| Formula | Space group | Case | Method | Remark | Result |
|---|---|---|---|---|---|
| bare NiSi(010), in the setting Pnma, whose b is the shortest axis | - | C atom (in CH3; bonded to 3 H, and to Si of the surface; 1.9 Å above the adsorbate-free surface's top heavy atom) of reacted GaMe3 (split into CH3Ga (on Ni and Si) and 2 × CH3 (on Si)), coverage 0.89 per nm² | r2SCAN+rVV10 | the thin slab distorts; the surface is metastable, as it has a lower form; other products may be lower | bond length C-H 1.09 Å; bond length C-Si (to the surface) 1.90 Å |
| polar orthorhombic (Pca21) Hf0.5Zr0.5O2 with Yb on 12.5% of the cation sites and compensating vacancies on 3.12% of the O sites | - | stress-free, one quasi-random Hf14Zr14Yb4O62 cell | r2SCAN+rVV10 | - | volume per cation site 34.01 Å³; mean polar displacement of the anions from their fluorite sites 0.235 Å |
| reaction in which aqueous peracetic acid oxidizes the germanium–hydrogen bond of the Ge(SiH3)2(OH)-H cluster model for SiGe | - | extra explicit H2O: 3, etchant: 1 mol/L, mechanism: one-step oxidation | r2SCAN-D4/SMD//B3LYP-D4 | this method missed its lab check; the change with temperature is unreliable; B3LYP-D4 and ωB97M-V disagree, so the saddle may be misplaced; ωB97M-V's barriers for Ge and SiGe are far above those from measured etch rates | log10 of the Eyring rate per bond in s⁻¹ (80 °C, 1 mol/L of etchant) 2.5 |
| Cu(111) with an adatom | - | reaction CuI* + PMe3(g) → CuI(PMe3)* at the added Cu atom (originally bonded to 3 Cu), 1.37 nm² cell | r2SCAN+rVV10 | not checked against measurements | reaction energy of the ligand's uptake -1.99 eV |
| molybdenum thermal ALD on the Mo(110) surface by alternating Mo(C6H6)(CO)3 and (CH3)3CNH2 pulses | - | doses: 10 Pa for 2 s then 100 Pa for 10 s, with 5 s purges | a mean-field microkinetic model on r2SCAN+rVV10//rev-vdW-DF2 (worse than guessing on published processes) | this model missed its lab check; the model has no sink for the precursor's carbon, so any that stays limits growth; no growth of Mo, with solid MoC favoured; that may be false, as this functional puts deposition too far uphill; the lack of growth may be false, as a ligand can't leave in the model | net Mo growth per cycle (100 °C) 0.00 atoms/nm²; net Mo growth per cycle (200 °C) 0.00 atoms/nm² |
| amorphous Ga-Zn oxide (Ga:Zn = 1:2) | - | Ga atom (bonded to 4 O; 3.25 Å from the defect) at an O vacancy (charge 0; the missing O was bonded to 1 Ga and 2 Zn; nearest metals Zn at 1.4 Å, Ga at 1.5 Å, Zn at 2.2 Å, Ga at 3.2 Å and Ga at 3.5 Å) | LAK on r2SCAN geometries | such values missed their lab check; a learned potential made the glass | quadrupole coupling C_Q of ⁷¹Ga 23.2 MHz |
| cadmium sulphide | P6_3mc, hexagonal | I3 (T2) fault on the (0001) plane | LDA on r2SCAN geometries | not checked against measurements | fault energy 4.4 mJ/m² |
| HF-modified Si(100) (6.8 HF nm⁻² added to the bare p(2×2) buckled-dimer surface) | - | recoil ejection of SiF3 from the surface, single 4.895 eV recoil event, entire SiF3 fragment knocked perpendicularly away from the surface, initially held by 1 Si–Si bond with its Si atom 1.17 Å lower than the highest atom, lateral cell area 1.18 nm², 0 K | r2SCAN molecular dynamics | - | greatest force pulling the SiF3 back 2.29 eV/Å; rise of the SiF3 at the greatest force 0.88 Å; angle of its flight from the normal (as the SiF3 comes clear) 21 degrees; kinetic energy of its lateral motion (as the SiF3 comes clear) 0.06 eV; kinetic energy of its rotation and vibration (as the SiF3 comes clear) 0.06 eV; kinetic energy of the slab (as the SiF3 comes clear) 0.48 eV |